First-principles data

When an N atom (in a molecule with no bond to the surface; bonded to 3 C; accepting an H bond from O) of intact adsorbed NEt3 on amorphous SiO2 with 4.1 OH groups/nm² (adsorbate coverage of 0.69 per nm²) is calculated with r²SCAN+rVV10 (remark: one small patch, and a learned potential made the glass; the surface is metastable, as it has a lower form; at best metastable, as a reacted form is lower), the distance from N to its nearest bonded C neighbour is 1.47 angstrom, the longest N–C bond length is 1.48 angstrom, the d(H···A) of the H-bond accepted from O is 1.54 angstrom and the z − z(top heavy atom of the adsorbate-free surface) is 1.6 angstrom.

We ran r²SCAN+rVV10 on an N atom (in C7H12NOZr; bonded to 2 C and Zr, and to Zr of the surface) of the adsorbed product of the step O-Zr(C5H5)(NMe2)2* + H2O → O-Zr(C5H5)(NMe2)(OH)* + HNMe2 (earlier: ZrCp(NMe2)3 binds at O-H and loses NMe2 as HNMe2) on hydroxylated monoclinic ZrO2(-111), with 4.5 bridging OH per nm² (coverage 0.75 per nm²) (remark: the product may have lower forms) and found that its distance from N to its nearest bonded C neighbour is 1.46 angstrom, its longest N–C bond length is 1.47 angstrom, its r(N-Zr) is 2.21 angstrom, its N–Zr bond length to the surface is 2.48 angstrom and its z − z(top heavy atom of the adsorbate-free surface) is 1.0 angstrom.

When an N atom (in C11H24N3Zr; bonded to 2 C and Zr; accepting an H bond from O; one of 2 alike) of reacted ZrCp(NMe2)3 (turned into C11H24N3Zr (with H from the slab, on O)) on (OH + H)/Si(100)-(2×1) (one pair per dimer, all OH on one side of the row) (adsorbate coverage of 0.85 per nm²) is calculated with r²SCAN+rVV10 (remark: other products may be lower), the distance from N to its nearest bonded C neighbour is 1.45 angstrom, the longest N–C bond length is 1.46 angstrom, the r(N-Zr) is 2.18 angstrom, the d(H···A) of the H-bond accepted from O is 1.60 angstrom and the z − z(top heavy atom of the adsorbate-free surface) is 1.3 angstrom.

We ran r²SCAN+rVV10 on an N atom (in C3H8N; bonded to 2 C, and to Ti of the surface) of the adsorbed product of the step Hf(NEtMe)4 → Hf(NEtMe)3* + NEtMe* on bare TiN(100) (coverage 0.86 per nm²) (remark: the product may have lower forms) and found that its distance from N to its nearest bonded C neighbour is 1.44 angstrom, its longest N–C bond length is 1.45 angstrom, its N–Ti bond length to the surface is 2.01 angstrom and its z − z(top heavy atom of the adsorbate-free surface) is 2.2 angstrom.

We ran r²SCAN+rVV10 on an N atom (bonded to 2 C, and to Hf of the surface) of intact adsorbed imidazole on monoclinic HfO2(-111) hydroxylated to 2.3 bridged and 2.3 terminal OH groups/nm² (adsorbate coverage of 0.76 per nm²) and found that its distance from N to its nearest bonded C neighbour is 1.32 angstrom, its longest N–C bond length is 1.38 angstrom, its N–Hf bond length to the surface is 2.33 angstrom and its z − z(top heavy atom of the adsorbate-free surface) is 0.7 angstrom.

When an N atom (bonded to 2 C and Hf, and to Zn of the surface) of intact adsorbed Hf(NMe2)4 on bare amorphous InGaZnO4 (coverage 0.86 per nm²) is calculated with r²SCAN+rVV10 (remark: one small patch, and a learned potential made the glass; partly dissociated, with a bond stretched by over 18%), the distance from N to its nearest bonded C neighbour is 1.47 angstrom, the longest N–C bond length is 1.49 angstrom, the r(N-Hf) is 2.27 angstrom, the N–Zn bond length to the surface is 2.05 angstrom and the z − z(top heavy atom of the adsorbate-free surface) is 0.5 angstrom.

When an N atom (bonded to 2 C and Si; one of 3 alike) of intact adsorbed SiH(NMe2)3 on Ru(0001) with a quarter monolayer of atomic oxygen adsorbed at hcp hollows in a (2×2) arrangement (adsorbate coverage of 0.99 per nm²) is calculated with r²SCAN+rVV10 (remark: at best metastable, as a reacted form is lower), the distance from N to its nearest bonded C neighbour is 1.44 angstrom, the longest N–C bond length is 1.46 angstrom, the r(N-Si) is 1.70 angstrom and the z − z(top heavy atom of the adsorbate-free surface) is 2.3 angstrom.

When an N atom (in C2H6N; bonded to 2 C, and to In of the surface) of the adsorbed product of the step Hf(NMe2)4 → Hf(NMe2)3* + NMe2* on clean InP(110) (adsorbate coverage of 0.68 per nm²) is calculated with r²SCAN+rVV10 (remark: the product may have lower forms), the distance from N to its nearest bonded C neighbour is 1.44 angstrom, the longest N–C bond length is 1.45 angstrom, the N–In bond length to the surface is 2.09 angstrom and the z − z(top heavy atom of the adsorbate-free surface) is 1.8 angstrom.

When an N atom (bonded to 2 C and Si) of intact adsorbed SiH3(NiPr2) on clean MgO(100) (adsorbate coverage of 0.71 per nm²) is calculated with r²SCAN+rVV10, the distance from N to its nearest bonded C neighbour is 1.48 angstrom, the longest N–C bond length is 1.49 angstrom, the r(N-Si) is 1.76 angstrom and the z − z(top heavy atom of the adsorbate-free surface) is 2.9 angstrom.

When an N atom (bonded to 2 C and Ti, and to Si of the surface; one of 3 alike) of intact adsorbed Ti(NMe2)4 on CoSi2(111) (bare, Si-Co-Si termination) (adsorbate coverage of 0.91 per nm²) is calculated with r²SCAN+rVV10, the distance from N to its nearest bonded C neighbour is 1.47 angstrom, the longest N–C bond length is 1.48 angstrom, the r(N-Ti) is 2.21 angstrom, the N–Si bond length to the surface is 1.85 angstrom and the z − z(top heavy atom of the adsorbate-free surface) is 1.9 angstrom.